Simulation summary

According to r²SCAN+rVV10, orthorhombic Pb2OIBr (space group Cmme) has a net magnetic moment μ of 0.0 μ_B/atom. At the r²SCANh level, Be$_2$GeSiN$_4$ (space group I-4, tetragonal) shows an average volume per atom of 9 Å3/atom. At the r²SCAN+rVV10 level, PbThF$_6$ (space group P-62c, hexagonal) shows a density of 7.26 g/cc, an energy relative to the most stable decomposition products of 42 meV/atom and a cohesive energy per atom of 5.57 eV atom⁻¹. According to DFT-r2SCAN, W$_2$Ni$_3$Si (space group P6$_3$/mmc, hexagonal) has a modulus of rigidity of 160 GPa and a modulus of elasticity of 405 GPa.